DFT results

Compound & Symmetry & Case & Method & Remark & Surface energy [J/m2] \\
\hline
intermetallic LaCu3(110) & #71 & - & r²SCAN+rVV10 & - & 1.35 \\
ScAlTiO5 (scandium aluminum titanium oxide) & #62 & (101)-oriented surface & DFT-r2SCAN & - & 1.17 \\
Cu3VSe2S2 & Cmm2 & (201) surface & DFT-r2SCAN & may be polar & 0.65 \\
Ba2Th3O8 & P-1 & (100) surface & DFT-r2SCAN & - & 0.72 \\